Calculated properties

[r2SCAN meta-GGA] Ti2NbSi6 (No. 21), (110) slab, terminated by a half-occupied layer of Ti, with 2 Si beneath: E_vac − EF = 3.85 eV
[r2SCAN meta-GGA] Ba(BF4)3 (No. 176), (10-11) slab, terminated by a half-occupied layer of F, with a half-occupied layer of F, F (out of BF), B (out of BF), a half-occupied layer of F, B, a half-occupied layer of F and 3 F beneath (remark: The work function lies outside the usual range, so it may be wrong): E_vac − EF = 10.08 eV
[r2SCAN meta-GGA] YCu4Al8 (No. 139), (100) slab, YAl4-terminated, with Al beneath: E_vac − EF = 3.98 eV
[r2SCAN meta-GGA] Sc5Ag4In (No. 123), (001) slab, Sc-terminated, with Ag, Sc, Ag, Sc and In beneath: E_vac − EF = 3.30 eV
[r2SCAN meta-GGA] Tm2Au2In (No. 127), (100) slab, terminated by a half-occupied layer of In, with Au beneath: E_vac − EF = 4.21 eV
[r2SCAN meta-GGA] ScRhTe (No. 216), (111) slab, terminated by a half-occupied layer of Te, with Sc beneath: E_vac − EF = 4.54 eV
[r2SCAN meta-GGA] SrB6 (No. 221), (100) slab, terminated by a half-occupied layer of Sr, with B beneath: E_vac − EF = 3.08 eV [observed: SrB6 (Pm-3m): work function = 2.67 eV (thermionic emission)]
[r2SCAN meta-GGA] antiperovskite Mn3PdN (Pm-3m), (110) surface, ending in half a plane of Mn over MnPdN: E_vac − EF = 4.16 eV
[r2SCAN meta-GGA] MnFe4Si3 (No. 38), (100) slab, terminated by 2 Fe, with Fe3Si3 beneath: E_vac − EF = 4.01 eV
[r2SCAN+rVV10] BaCuSb (No. 194), (0001) slab, terminated by a half-occupied layer of Ba, with CuSb beneath: E_vac − EF = 1.61 eV
[r2SCAN meta-GGA] RuRhZnSn (F-43m), (111) surface, ending in Zn over Ru: E_vac − EF = 4.50 eV
[r2SCAN meta-GGA] Co5Ga3 (Cmmm), (110) surface, ending in half a plane of CoGa over CoGa and 2 Co: E_vac − EF = 4.59 eV
[r2SCAN meta-GGA] CaFe2Si2 (No. 139), (103) slab, Fe-terminated, with Si beneath: E_vac − EF = 3.77 eV
[r2SCAN meta-GGA] ScNi2Si2 (No. 139), (001) slab, Si-terminated, with 2 Ni beneath: E_vac − EF = 4.50 eV
[r2SCAN meta-GGA] MgVRhIr (No. 99), (101) slab, Rh-terminated, with V beneath: E_vac − EF = 4.28 eV
[r2SCAN meta-GGA] TaNb2C3 (No. 12), (001) slab, terminated by a half-occupied layer of Nb, with 3 C beneath: E_vac − EF = 3.31 eV